{"compound": "monoclinic TmCuW2O8", "space_group": "P2/c, no. 13", "method": "HSE06, on the structure from r²SCAN", "high-frequency dielectric constant (HSE06)": 5.12}
{"compound": "rhombohedral CaMn(CO3)2", "space_group": "R-3, no. 148", "method": "HSE06, on the structure from r²SCAN+U", "high-frequency dielectric constant (HSE06)": 2.78}